r²SCAN+rVV10 run on HBr adsorbed on α-cristobalite SiO2(101) with 4.9 Si-CH3 per nm², associative (non-dissociative) adsorption at 0.61 nm⁻² (remark: not checked against measurements) finished: adsorption energy, negative when adsorption is favourable = -0.30 eV